At the ωB97M-V//ωB97X-D3(BJ) level, the gas-phase reaction CH3C(O)OH + Si(OH)(OSiH3)3 → H2O + Si(OSiH3)3(OC(O)(CH3)) (second reactant: a molecular model of a lone silanol; surface modeled: silica) (remark: not checked against measurements) shows an activation enthalpy at 298 K (from separated reactants, singlet path) of 21.9 kJ/mol.

At the ωB97M(2)//PBE0-D3(BJ) level, the gas-phase reaction BMe3 + HF → BMe2F + CH4 (remark: not checked against measurements; the barrier from the reactants' complex may be much higher) shows an activation enthalpy at 298 K (one step, from separated reactants) of 76.5 kJ/mol.

At the CCSD(T)//PBE0-D3(BJ) level, the gas-phase reaction Ru(CH2CHCH2)2(cod) → Ru(cyclo[CH2CH2CHCHCH2CHCHCH])(CH2CHCH2) + CH3CHCH2 (cod: 1,5-cyclooctadiene) (remark: the same calculation in ωB97M-V missed its lab check on main-group barriers) shows an activation enthalpy at 298 K (one step) of 263.3 kJ/mol.

According to PBE0-D3(BJ), the gas-phase reaction BH2(NEt2) → BH2(NHEt) + C2H4 (remark: not checked against measurements) has an activation enthalpy at 298 K (one step) of 352.7 kJ/mol and an activation entropy at 298 K and 1 bar (one step) of 16 J/(mol K).

At the ωB97M(2)//PBE0-D3(BJ) level, the gas-phase reaction AsH2(SH) → AsH + H2S (remark: not checked against measurements; the products need a change of spin) shows an activation enthalpy at 298 K (one step) of 200.0 kJ/mol.

According to r²SCAN-D4//ωB97X-D3(BJ), the gas-phase reaction Hf(MeCp)2(CH3)2 + cyclo[CH2SiH2CH2SiH2] → Hf(CH2SiH2CH2SiH2CH3)(MeCp)2(CH3) (second reactant: a molecular model of a carbosilane ring of two Si; surface modeled: a low-k organosilicate) (remark: not checked against measurements; another of the model's groups binds in the highest saddle, which may lie too low) has an activation enthalpy at 298 K (from separated reactants, singlet path) of 156.2 kJ/mol.

At the r²SCAN-D4//ωB97X-D3(BJ) level, the homogeneous gas reaction MoO2I2 + SiH4 → MoO(SiH3)(OH)I2 (addition route) (remark: not checked against measurements) shows an activation enthalpy at 298 K (from separated reactants, singlet path) of 168.5 kJ/mol.

At the ωB97M-V//ωB97X-D3(BJ) level, the homogeneous gas-phase protolytic reaction between BBr3 and HCl producing BBr2Cl and HBr (remark: this method missed its lab check on activation energies) shows an activation enthalpy at 298 K (from separated reactants, singlet path) of 83.0 kJ/mol.

At the ωB97M(2)//PBE0-D3(BJ) level, the gas-phase reaction SiH3N(C(CH3)(NCH3))(CH3) → HMe-amd + SiH2 (HMe-amd: N,N'-dimethylacetamidine) (remark: the same calculation in ωB97M-V missed its lab check on main-group barriers; the saddle lies below the separated products) shows an activation enthalpy at 298 K (one step) of 147.4 kJ/mol.

According to PBE0-D3(BJ), the gas-phase reaction SiH2I2 + H2O → SiH2I(OH) + HI (remark: not checked against measurements; the barrier from the reactants' complex may be much higher) has an activation enthalpy at 298 K (one step, from separated reactants) of 38.3 kJ/mol and an activation entropy at 298 K and 1 bar (one step, from separated reactants) of -149 J/(mol K).

According to PW6B95-D3(BJ)//ωB97X-D3(BJ), the gas-phase abstraction Mo(PhEt)2 + H → Mo(cyclo[C(CH2CH2)CHCHCHCHCH])(PhEt) + H2 (PhEt: ethylbenzene) (remark: the same calculation in ωB97M-V missed its lab check on activation energies) has an activation enthalpy at 298 K (from separated reactants, doublet path) of 33.3 kJ/mol.

At the CCSD(T)//PBE0-D3(BJ) level, the gas-phase reaction TiH4 + H2O → TiH3(OH) + H2 (remark: not checked against measurements; the reactants first form a complex; the barrier from the reactants' complex may be much higher) shows an activation enthalpy at 298 K (one step, from separated reactants) of -60.2 kJ/mol.